Relaxed structures from a DFT study of O on Sb's site at the Ga core of the 30° Shockley partial in GaSb (F-43m)

They can include metastable forms and reference structures, such as a clean host or a free molecule. Learned potentials proposed many of the starting structures, and made any amorphous part.

The defect in the dipole's cell (Ga288OSb287, charge +1), relaxed in r2SCAN:
576
Lattice="23.1983 -21.2788 1.0439 21.9976 21.2788 -0.9209 0 0 17.3492" pbc="T T T"
Sb 13.522 10.188 -0.36
Ga 31.078 11.064 -0.317
Sb 18.605 6.638 -0.19
Sb 26.132 6.622 -0.173
Ga 21.115 7.512 -0.161
Ga 28.629 7.496 -0.238
Sb 28.596 10.149 -0.231
Sb 21.089 10.166 -0.165
Ga 16.057 11.029 -0.217
Ga 23.595 11.048 -0.167
Sb 16.11 13.686 -0.152
Ga 26.094 14.588 -0.16
Ga 18.669 3.985 -0.127
Sb 23.594 13.704 -0.123
Ga 18.617 14.593 -0.113
Sb 26.114 17.244 -0.078
Sb 18.648 17.251 -0.031
Ga 21.172 18.154 -0.014
Ga 16.457 0.454 0.057
Sb 14.016 -0.481 0.151
Ga 14.034 -3.144 0.305
Sb 31.706 -7.503 0.438
Ga 11.612 -6.829 0.502
Sb 11.624 -4.215 0.511
Sb 34.307 -3.931 0.472
Sb 9.08 -7.583 0.642
Ga 34.237 -6.602 0.621
Ga 6.604 -3.13 0.777
Sb 6.647 -0.452 0.937
Ga 36.82 -3.069 1.012
Ga 4.21 0.48 1.051
Sb 44.578 -0.459 1.183
Ga 42.098 0.443 1.246
Sb 4.564 3.121 1.311
Sb 36.943 -0.416 1.425
Ga 7.12 3.987 1.382
Sb 7.179 6.649 1.486
Ga 37.322 4.043 1.61
Sb 37.36 6.683 1.652
Ga 9.715 7.497 1.702
Sb 12.356 3.049 1.836
Sb 34.837 3.21 1.806
Ga 32.366 7.556 1.781
Sb 32.345 10.196 1.819
Ga 12.26 11.079 1.791
Ga 29.97 3.93 1.939
Sb 14.81 6.641 1.878
Sb 29.901 6.599 1.901
Ga 27.342 11.039 1.944
Sb 10.364 -0.674 2.007
Sb 27.473 3.077 2.031
Ga 14.862 3.981 1.955
Sb 22.373 6.627 2.015
Ga 17.333 7.507 1.971
Ga 24.874 7.507 1.996
Sb 17.32 10.163 1.965
Sb 24.843 10.16 1.996
Ga 19.833 11.05 2.005
Sb 27.332 13.69 1.988
Sb 32.533 -0.444 2.085
Ga 27.633 0.425 2.118
Sb 19.939 3.093 2.064
Ga 22.44 3.974 2.065
Sb 19.853 13.708 2.058
Ga 22.36 14.596 2.063
Ga 24.902 18.15 2.121
Sb 25.14 -0.46 2.178
Ga 20.092 0.444 2.231
Sb 22.393 17.253 2.151
Sb 22.795 -3.988 2.345
Ga 25.309 -3.11 2.324
Sb 17.604 -0.443 2.288
Ga 12.732 0.44 2.263
Sb 20.256 -18.171 2.383
Ga 22.761 -17.269 2.352
Sb 22.832 -14.614 2.432
Ga 25.344 -13.728 2.444
Ga 22.835 -6.641 2.434
Sb 30.364 -3.99 2.441
Ga 17.75 -3.098 2.39
Ga 17.852 -13.712 2.493
Sb 17.858 -11.062 2.52
Sb 25.371 -11.07 2.475
Ga 20.356 -10.178 2.472
Ga 27.885 -10.19 2.523
Sb 20.334 -7.524 2.454
Sb 27.883 -7.531 2.491
Ga 15.317 -6.663 2.536
Sb 15.271 -4.007 2.482
Ga 32.858 -3.047 2.496
Ga 30.4 -6.649 2.574
Ga 10.333 -3.264 2.619
Ga 34.816 0.698 2.641
Sb 32.944 -11.101 2.7
Ga 12.853 -10.225 2.658
Sb 12.838 -7.582 2.693
Sb 35.494 -7.525 2.814
Ga 7.826 -6.713 2.828
Sb 7.835 -4.069 2.893
Ga 38.026 -6.672 3.028
Ga 8.106 0.451 2.999
Sb 38.092 -4.014 3.146
Ga 40.629 -3.13 3.205
Sb 3.042 -0.46 3.222
Ga 0.568 0.454 3.288
Sb 40.89 -0.475 3.413
Ga 38.428 0.396 3.511
Sb 8.43 3.067 3.537
Sb 38.54 3.084 3.731
Ga 36.118 7.555 3.839
Ga 10.996 3.885 3.931
Sb 10.994 6.576 3.905
Ga 33.631 4.171 3.96
Sb 33.595 6.777 3.965
Ga 13.515 7.499 4.027
Sb 13.521 10.176 3.989
Ga 31.098 11.052 4.013
Sb 31.211 3.095 4.12
Ga 28.64 7.508 4.072
Sb 28.604 10.16 4.093
Ga 16.045 11.051 4.119
Ga 31.261 0.42 4.246
Sb 16.145 3.104 4.173
Sb 23.714 3.086 4.236
Ga 18.666 3.972 4.218
Ga 26.204 3.969 4.194
Sb 18.6 6.627 4.156
Sb 26.144 6.623 4.152
Ga 21.111 7.509 4.18
Sb 21.088 10.167 4.176
Ga 23.596 11.05 4.173
Sb 16.069 13.716 4.166
Sb 23.607 13.709 4.219
Ga 18.591 14.592 4.229
Ga 26.111 14.594 4.18
Ga 23.878 0.436 4.339
Sb 18.642 17.249 4.335
Sb 26.142 17.254 4.265
Ga 21.158 18.15 4.342
Sb 21.393 -0.451 4.38
Sb 28.798 -0.453 4.351
Ga 16.288 0.455 4.43
Sb 23.994 -18.163 4.515
Ga 26.517 -17.263 4.532
Sb 19.023 -3.991 4.549
Sb 26.538 -3.999 4.538
Ga 21.515 -3.103 4.501
Sb 13.789 -0.472 4.546
Ga 19.023 -17.273 4.573
Sb 19.086 -14.616 4.644
Sb 26.594 -14.606 4.618
Ga 21.586 -13.726 4.61
Sb 21.601 -11.068 4.64
Ga 24.107 -10.186 4.639
Sb 24.09 -7.53 4.615
Ga 26.598 -6.653 4.638
Ga 19.082 -6.644 4.624
Ga 14.01 -3.123 4.647
Ga 29.036 -3.095 4.553
Ga 29.118 -13.727 4.687
Sb 29.156 -11.062 4.708
Ga 16.611 -10.183 4.7
Sb 16.588 -7.534 4.69
Sb 34.255 -3.882 4.738
Sb 14.126 -11.09 4.792
Ga 31.681 -10.183 4.837
Sb 31.699 -7.505 4.776
Ga 11.551 -6.655 4.848
Ga 34.214 -6.567 4.917
Sb 11.524 -3.983 4.863
Sb 9.075 -7.577 4.977
Ga 6.657 -3.142 5.113
Ga 34.899 0.709 5.15
Sb 6.908 -0.475 5.217
Ga 36.814 -3.077 5.288
Ga 4.406 0.452 5.344
Sb 44.512 -0.461 5.562
Ga 42.04 0.45 5.64
Sb 4.589 3.11 5.639
Sb 37.175 -0.457 5.692
Ga 7.133 3.98 5.701
Sb 7.189 6.646 5.811
Ga 37.347 4.063 5.913
Sb 37.369 6.698 5.988
Ga 9.721 7.502 6.032
Sb 34.875 3.203 6.052
Ga 12.252 11.106 6.123
Sb 12.319 3.034 6.197
Ga 29.919 4.017 6.245
Sb 14.79 6.645 6.239
Sb 29.879 6.661 6.247
Ga 32.359 7.58 6.166
Sb 32.345 10.214 6.179
Ga 14.841 3.97 6.311
Sb 22.382 6.622 6.348
Ga 17.321 7.506 6.309
Ga 24.884 7.5 6.327
Sb 17.309 10.166 6.296
Sb 24.847 10.152 6.331
Ga 19.826 11.048 6.345
Ga 27.348 11.022 6.282
Sb 27.332 13.675 6.332
Sb 32.726 -0.358 6.352
Sb 19.951 3.09 6.4
Sb 27.448 3.101 6.375
Ga 22.452 3.969 6.401
Sb 19.844 13.707 6.391
Ga 22.355 14.596 6.397
Sb 25.081 -0.454 6.548
Ga 20.126 0.441 6.528
Ga 27.55 0.451 6.498
Sb 22.384 17.254 6.499
Ga 24.899 18.157 6.458
Sb 17.644 -0.452 6.556
Sb 20.248 -18.165 6.73
Ga 22.756 -17.266 6.698
Sb 22.749 -3.992 6.694
Ga 17.765 -3.105 6.713
Ga 25.237 -3.103 6.67
Sb 22.829 -14.61 6.773
Ga 17.862 -13.706 6.828
Ga 25.338 -13.718 6.786
Sb 25.37 -11.061 6.813
Ga 20.357 -10.176 6.815
Sb 20.331 -7.524 6.8
Sb 27.881 -7.52 6.827
Ga 22.833 -6.645 6.78
Sb 15.282 -4.011 6.8
Sb 30.348 -3.96 6.757
Ga 32.844 -2.989 6.77
Ga 12.566 0.426 6.767
Sb 17.86 -11.057 6.862
Ga 27.886 -10.182 6.863
Ga 15.326 -6.665 6.861
Ga 30.395 -6.626 6.902
Sb 32.943 -11.096 7.033
Ga 12.858 -10.227 6.961
Sb 12.845 -7.586 6.959
Sb 35.47 -7.493 7.135
Ga 10.305 -3.259 7.141
Ga 7.824 -6.728 7.172
Sb 7.816 -4.087 7.264
Ga 38.003 -6.654 7.369
Sb 38.031 -3.992 7.487
Sb 3.099 -0.451 7.492
Ga 7.936 0.483 7.505
Ga 40.577 -3.117 7.551
Ga 0.622 0.455 7.577
Sb 10.288 -0.665 7.754
Sb 40.771 -0.455 7.798
Ga 38.296 0.492 7.928
Sb 8.393 3.098 7.895
Sb 38.512 3.146 8.083
Sb 10.984 6.599 8.249
Ga 36.12 7.56 8.182
Ga 10.976 3.907 8.282
Ga 33.642 4.026 8.264
Sb 33.63 6.677 8.29
Ga 31.339 0.571 8.422
Sb 31.155 3.191 8.426
Ga 28.628 7.501 8.441
Ga 13.496 7.551 8.379
Sb 13.494 10.25 8.352
Sb 28.598 10.152 8.445
Ga 31.08 11.064 8.358
Sb 16.171 3.092 8.502
Ga 18.675 3.983 8.549
Ga 26.2 3.974 8.548
Sb 18.61 6.636 8.487
Sb 26.132 6.625 8.502
Ga 21.121 7.509 8.513
Sb 21.093 10.164 8.51
Ga 23.599 11.044 8.507
Ga 16.041 11.055 8.453
Sb 16.072 13.716 8.486
Ga 26.097 14.582 8.515
Sb 28.882 -0.418 8.637
Sb 23.709 3.084 8.586
Sb 23.596 13.7 8.553
Ga 18.589 14.602 8.561
Sb 26.118 17.239 8.599
Sb 21.337 -0.452 8.739
Ga 23.823 0.433 8.707
Ga 16.462 0.452 8.733
Sb 18.582 17.258 8.689
Ga 21.13 18.155 8.689
Sb 24.005 -18.162 8.849
Ga 28.973 -3.067 8.828
Sb 14.019 -0.48 8.825
Ga 19.021 -17.269 8.921
Ga 26.528 -17.263 8.86
Sb 26.6 -14.605 8.948
Sb 19.006 -3.987 8.9
Sb 26.498 -3.989 8.861
Ga 21.501 -3.102 8.862
Sb 19.083 -14.611 8.987
Ga 21.585 -13.723 8.952
Ga 29.127 -13.732 9.017
Sb 21.608 -11.066 8.98
Sb 29.157 -11.064 9.045
Ga 16.6 -10.186 9.04
Ga 24.114 -10.181 8.981
Sb 16.571 -7.533 9.032
Sb 24.103 -7.525 8.958
Ga 19.066 -6.642 8.966
Ga 26.615 -6.645 8.983
Sb 34.241 -3.882 9.032
Ga 14.04 -3.144 8.979
Sb 14.103 -11.069 9.134
Sb 31.684 -7.498 9.108
Ga 31.679 -10.178 9.17
Ga 11.615 -6.828 9.176
Sb 11.63 -4.213 9.184
Sb 9.083 -7.583 9.316
Ga 34.19 -6.564 9.259
Ga 6.606 -3.131 9.452
Ga 36.764 -3.02 9.646
Sb 6.647 -0.451 9.614
Ga 4.212 0.485 9.73
Sb 44.581 -0.458 9.872
Ga 42.103 0.44 9.934
Sb 4.569 3.128 9.988
Sb 36.95 -0.389 10.062
Ga 7.124 3.999 10.059
Sb 7.185 6.666 10.162
Ga 37.327 4.04 10.306
Sb 37.364 6.681 10.335
Ga 9.72 7.521 10.381
Sb 12.36 3.05 10.511
Sb 34.83 3.237 10.467
Sb 14.812 6.647 10.549
Ga 32.365 7.564 10.464
Sb 32.346 10.202 10.498
Ga 12.223 11.208 10.508
Ga 32.447 -2.832 10.559
Ga 14.865 3.984 10.628
Sb 29.892 6.632 10.602
Ga 17.333 7.518 10.641
Sb 17.316 10.177 10.629
Ga 27.346 11.034 10.625
Sb 10.367 -0.673 10.681
Sb 32.48 -0.255 10.68
Sb 19.943 3.091 10.741
Sb 27.461 3.093 10.722
Ga 22.445 3.971 10.745
Ga 29.947 3.976 10.662
Sb 22.377 6.624 10.691
Ga 24.878 7.504 10.675
Sb 24.847 10.156 10.672
Ga 19.833 11.051 10.675
Sb 19.843 13.709 10.723
Sb 27.336 13.685 10.664
Ga 22.353 14.593 10.734
Ga 27.608 0.443 10.809
Sb 22.393 17.251 10.824
Ga 24.902 18.151 10.793
Sb 25.124 -0.454 10.868
Ga 12.735 0.439 10.938
Ga 20.096 0.442 10.912
Ga 22.76 -17.268 11.033
Sb 22.776 -3.987 11.042
Ga 25.279 -3.102 11.043
Sb 17.609 -0.447 10.963
Sb 20.254 -18.173 11.067
Sb 22.835 -14.612 11.11
Ga 25.348 -13.722 11.123
Sb 20.333 -7.524 11.132
Ga 22.834 -6.641 11.115
Sb 30.189 -3.994 11.07
Ga 17.756 -3.101 11.069
Ga 17.854 -13.711 11.172
Sb 17.858 -11.061 11.197
Sb 25.376 -11.063 11.153
Ga 20.355 -10.177 11.151
Ga 27.893 -10.18 11.205
Sb 27.896 -7.52 11.178
Ga 15.318 -6.662 11.212
Sb 15.275 -4.007 11.158
Ga 12.855 -10.223 11.335
Ga 30.426 -6.648 11.269
Ga 10.338 -3.263 11.291
Ga 34.846 0.726 11.293
Sb 32.946 -11.064 11.376
Sb 12.839 -7.58 11.369
Ga 7.829 -6.715 11.503
Sb 35.433 -7.326 11.55
Sb 7.841 -4.071 11.565
Ga 38.01 -6.658 11.678
Ga 8.11 0.454 11.672
Sb 37.891 -4.016 11.861
Ga 40.505 -3.125 11.931
Sb 3.045 -0.458 11.9
Ga 0.573 0.461 11.969
Sb 40.867 -0.482 12.095
Ga 38.376 0.305 12.229
Sb 8.433 3.072 12.21
Sb 38.514 3.026 12.427
Ga 36.117 7.554 12.518
Ga 10.999 3.889 12.604
Ga 33.633 4.168 12.64
Sb 10.997 6.584 12.576
Sb 33.594 6.774 12.644
Sb 13.522 10.201 12.645
Ga 13.513 7.513 12.689
Ga 31.098 11.052 12.693
Sb 16.149 3.096 12.839
Sb 31.221 3.077 12.812
Sb 18.601 6.63 12.823
Sb 26.144 6.625 12.839
Ga 28.639 7.512 12.778
Sb 21.09 10.165 12.845
Sb 28.603 10.163 12.783
Ga 23.598 11.048 12.845
Ga 16.049 11.067 12.787
Sb 16.059 13.731 12.83
Ga 31.27 0.386 12.949
Sb 23.713 3.087 12.922
Ga 18.666 3.974 12.89
Ga 26.203 3.971 12.89
Ga 21.112 7.509 12.852
Sb 23.607 13.706 12.887
Ga 18.586 14.586 12.897
Ga 26.111 14.593 12.851
Sb 26.152 17.253 12.93
Sb 28.799 -0.454 13.031
Ga 23.878 0.438 13.035
Sb 18.627 17.243 12.995
Ga 21.15 18.155 13.003
Sb 21.394 -0.451 13.065
Ga 16.291 0.449 13.102
Sb 24.004 -18.153 13.192
Ga 26.529 -17.244 13.207
Sb 19.021 -3.991 13.235
Sb 26.564 -3.997 13.237
Ga 21.513 -3.102 13.2
Sb 13.79 -0.475 13.22
Ga 18.997 -17.299 13.254
Sb 19.076 -14.634 13.321
Sb 26.615 -14.581 13.294
Ga 21.578 -13.734 13.286
Sb 21.6 -11.073 13.316
Ga 24.107 -10.187 13.316
Sb 24.093 -7.529 13.293
Ga 26.604 -6.652 13.325
Ga 19.079 -6.644 13.302
Ga 14.01 -3.125 13.321
Ga 29.074 -3.086 13.302
Ga 29.145 -13.682 13.363
Sb 29.205 -11.001 13.386
Ga 16.609 -10.184 13.376
Sb 16.586 -7.534 13.366
Sb 14.124 -11.09 13.469
Ga 31.747 -10.073 13.513
Sb 31.828 -7.339 13.48
Ga 11.55 -6.654 13.523
Sb 11.523 -3.983 13.538
Sb 9.075 -7.578 13.654
Ga 34.382 -6.169 13.792
Ga 6.665 -3.143 13.781
Ga 34.91 0.702 13.8
Sb 6.912 -0.475 13.889
Ga 4.412 0.456 14.016
Ga 36.491 -3.388 14.111
O 34.64 -4.218 14.183
Sb 44.501 -0.457 14.234
Ga 42.021 0.444 14.32
Sb 4.595 3.115 14.312
Sb 37.068 -0.654 14.371
Ga 7.137 3.987 14.373
Sb 7.195 6.655 14.484
Ga 37.344 4.055 14.591
Sb 34.878 3.185 14.726
Sb 37.366 6.69 14.663
Ga 9.725 7.512 14.702
Ga 32.358 7.57 14.848
Ga 12.261 11.098 14.784
Sb 32.837 -0.564 14.929
Sb 12.319 3.03 14.867
Sb 14.797 6.629 14.89
Sb 29.889 6.625 14.938
Sb 32.343 10.206 14.857
Ga 14.843 3.959 14.972
Ga 29.948 3.967 14.957
Sb 22.378 6.625 15.025
Ga 17.322 7.506 14.976
Ga 24.879 7.503 15.007
Sb 17.313 10.166 14.961
Sb 24.844 10.155 15.008
Ga 19.831 11.044 15.014
Ga 27.343 11.03 14.963
Sb 27.328 13.68 15.008
Sb 19.947 3.092 15.075
Sb 27.461 3.086 15.061
Ga 22.446 3.973 15.08
Sb 19.849 13.702 15.056
Ga 22.358 14.595 15.063
Sb 22.401 17.252 15.147
Ga 24.911 18.158 15.117
Sb 17.641 -0.452 15.232
Sb 25.101 -0.46 15.234
Ga 20.121 0.443 15.206
Ga 27.577 0.435 15.2
Ga 33.318 -3.275 15.33
Sb 20.244 -18.172 15.404
Ga 22.754 -17.265 15.371
Sb 22.83 -14.61 15.447
Sb 22.776 -3.99 15.381
Sb 30.58 -3.975 15.392
Ga 17.756 -3.105 15.392
Ga 25.279 -3.11 15.378
Ga 12.565 0.423 15.439
Ga 17.857 -13.71 15.501
Ga 25.341 -13.715 15.459
Sb 17.858 -11.061 15.536
Sb 25.379 -11.058 15.486
Ga 20.355 -10.177 15.49
Ga 27.897 -10.176 15.538
Sb 20.33 -7.524 15.475
Sb 27.896 -7.518 15.505
Ga 15.323 -6.666 15.536
Ga 22.832 -6.644 15.456
Sb 15.276 -4.012 15.477
Ga 12.854 -10.228 15.636
Sb 12.841 -7.587 15.634
Ga 30.407 -6.621 15.582
Sb 32.95 -11.078 15.706
Ga 7.821 -6.726 15.847
Ga 10.304 -3.26 15.816
Sb 35.529 -7.49 15.855
Sb 7.814 -4.086 15.938
Ga 38.059 -6.685 16.092
Sb 38.052 -4.036 16.196
Ga 40.59 -3.112 16.205
Sb 3.101 -0.451 16.159
Ga 0.624 0.456 16.245
Ga 7.935 0.481 16.177
Sb 10.287 -0.667 16.429
Sb 40.729 -0.454 16.467
Ga 38.211 0.428 16.583
Sb 8.391 3.094 16.566
Sb 38.494 3.1 16.748
Ga 33.648 3.99 16.947
Sb 10.984 6.59 16.916
Ga 36.112 7.556 16.852
Ga 10.974 3.901 16.951
Sb 33.629 6.649 16.965
Ga 13.508 7.507 17.031
Ga 31.469 0.35 17.113
Sb 31.211 3.027 17.09
Sb 16.165 3.093 17.175
Ga 26.201 3.97 17.222
Sb 28.942 -0.467 17.312
Sb 23.708 3.084 17.259
Sb 21.339 -0.451 17.412
Ga 23.827 0.432 17.38
Sb 24.008 -18.162 17.518
Ga 26.53 -17.263 17.532
Sb 26.627 -3.989 17.528
Ga 21.5 -3.103 17.532
Ga 29.174 -3.109 17.524
Ga 19.002 -17.286 17.59
Sb 26.602 -14.606 17.62
Ga 21.578 -13.73 17.624
Sb 24.105 -7.524 17.627
Ga 19.063 -6.642 17.64
Sb 19.005 -3.987 17.573
Sb 19.075 -14.624 17.659
Ga 29.128 -13.734 17.693
Sb 21.607 -11.07 17.652
Sb 29.164 -11.067 17.719
Ga 16.596 -10.189 17.713
Ga 24.115 -10.182 17.652
Sb 16.569 -7.536 17.706
Ga 26.616 -6.643 17.653
Sb 14.099 -11.073 17.805
Ga 31.686 -10.178 17.852
